Computed values

intermetallic Sc2ZrCd (#123) was studied in r²SCAN, where its average interband ε_2 from 800 to 2500 nm equals 37.0, its volume-normalized absorption cross-section of a small spherical particle in water, averaged over λ = 700–1350 nm equals 6.2 μm² per μm³ and its volume-normalized absorption cross-section of a small spherical particle in water, averaged over λ = 400–700 nm equals 19.3 μm² per μm³.
Ag2CdIn (Pmm2) was studied in r²SCAN, where its average interband ε_2 from 800 to 2500 nm equals 29.3, its volume-normalized absorption cross-section of a small spherical particle in water, averaged over λ = 700–1350 nm equals 3.0 μm² per μm³ and its volume-normalized absorption cross-section of a small spherical particle in water, averaged over λ = 400–700 nm equals 10.9 μm² per μm³.
Within r²SCAN, Fe2MnAl (I4/mmm) is found to have an average interband ε_2 from 800 to 2500 nm of 42.8, a volume-normalized absorption cross-section of a small spherical particle in water, averaged over λ = 700–1350 nm of 4.2 μm² per μm³ and a volume-normalized absorption cross-section of a small spherical particle in water, averaged over λ = 400–700 nm of 13.2 μm² per μm³.
Within r²SCAN, Ti4MoSe4 (titanium molybdenum selenide) (#87) is found to have an average interband ε_2 from 800 to 2500 nm of 32.5, a volume-normalized absorption cross-section of a small spherical particle in water, averaged over λ = 700–1350 nm of 5.6 μm² per μm³ and a volume-normalized absorption cross-section of a small spherical particle in water, averaged over λ = 400–700 nm of 18.3 μm² per μm³.
Within r²SCAN, Hf8C4N3 (#12) is found to have an average interband ε_2 from 800 to 2500 nm of 27.5, a volume-normalized absorption cross-section of a small spherical particle in water, averaged over λ = 700–1350 nm of 7.5 μm² per μm³ and a volume-normalized absorption cross-section of a small spherical particle in water, averaged over λ = 400–700 nm of 21.4 μm² per μm³.
Within r²SCAN, 1T-MoS2 is found to have an average interband ε_2 from 800 to 2500 nm of 26.2, a volume-normalized absorption cross-section of a small spherical particle in water, averaged over λ = 700–1350 nm of 6.6 μm² per μm³ and a volume-normalized absorption cross-section of a small spherical particle in water, averaged over λ = 400–700 nm of 18.3 μm² per μm³.
Within r²SCAN, Er6MnTe2 (erbium manganese telluride) (#189) is found to have an average interband ε_2 from 800 to 2500 nm of 29.7, a volume-normalized absorption cross-section of a small spherical particle in water, averaged over λ = 700–1350 nm of 5.7 μm² per μm³ and a volume-normalized absorption cross-section of a small spherical particle in water, averaged over λ = 400–700 nm of 19.6 μm² per μm³.
Within r²SCAN, intermetallic Mn3Pt5 (#65) is found to have an average interband ε_2 from 800 to 2500 nm of 32.6, a volume-normalized absorption cross-section of a small spherical particle in water, averaged over λ = 700–1350 nm of 4.5 μm² per μm³ and a volume-normalized absorption cross-section of a small spherical particle in water, averaged over λ = 400–700 nm of 9.0 μm² per μm³.
Within r²SCAN, Pr2Cd5 (Ibam) is found to have an average interband ε_2 from 800 to 2500 nm of 35.4, a volume-normalized absorption cross-section of a small spherical particle in water, averaged over λ = 700–1350 nm of 5.8 μm² per μm³ and a volume-normalized absorption cross-section of a small spherical particle in water, averaged over λ = 400–700 nm of 13.8 μm² per μm³.
Y2NiGe6 (Amm2) was studied in r²SCAN, where its average interband ε_2 from 800 to 2500 nm equals 39.1, its volume-normalized absorption cross-section of a small spherical particle in water, averaged over λ = 700–1350 nm equals 4.1 μm² per μm³ and its volume-normalized absorption cross-section of a small spherical particle in water, averaged over λ = 400–700 nm equals 13.2 μm² per μm³.
L10 FePd was studied in r²SCAN, where its average interband ε_2 from 800 to 2500 nm equals 19.0, its volume-normalized absorption cross-section of a small spherical particle in water, averaged over λ = 700–1350 nm equals 5.1 μm² per μm³ and its volume-normalized absorption cross-section of a small spherical particle in water, averaged over λ = 400–700 nm equals 16.0 μm² per μm³.
SrInBi (P4/nmm) was studied in r²SCAN, where its average interband ε_2 from 800 to 2500 nm equals 24.1, its volume-normalized absorption cross-section of a small spherical particle in water, averaged over λ = 700–1350 nm equals 5.33 μm² per μm³ and its volume-normalized absorption cross-section of a small spherical particle in water, averaged over λ = 400–700 nm equals 12.5 μm² per μm³.
Within r²SCAN, DyMn2Si2 (dysprosium manganese silicide) (#139) is found to have an average interband ε_2 from 800 to 2500 nm of 27.0, a volume-normalized absorption cross-section of a small spherical particle in water, averaged over λ = 700–1350 nm of 5.3 μm² per μm³ and a volume-normalized absorption cross-section of a small spherical particle in water, averaged over λ = 400–700 nm of 15.2 μm² per μm³.
W2C (P-31m) was studied in r²SCAN, where its average interband ε_2 from 800 to 2500 nm equals 48.1, its volume-normalized absorption cross-section of a small spherical particle in water, averaged over λ = 700–1350 nm equals 5.1 μm² per μm³ and its volume-normalized absorption cross-section of a small spherical particle in water, averaged over λ = 400–700 nm equals 12.4 μm² per μm³.
AlTi4N3 (aluminum titanium nitride) (#194) was studied in r²SCAN, where its average interband ε_2 from 800 to 2500 nm equals 46.7, its volume-normalized absorption cross-section of a small spherical particle in water, averaged over λ = 700–1350 nm equals 3.7 μm² per μm³ and its volume-normalized absorption cross-section of a small spherical particle in water, averaged over λ = 400–700 nm equals 19.2 μm² per μm³.
Within r²SCAN, Fe3CoB4 (iron cobalt boride) (#6) is found to have an average interband ε_2 from 800 to 2500 nm of 44.9, a volume-normalized absorption cross-section of a small spherical particle in water, averaged over λ = 700–1350 nm of 4.9 μm² per μm³ and a volume-normalized absorption cross-section of a small spherical particle in water, averaged over λ = 400–700 nm of 15.4 μm² per μm³.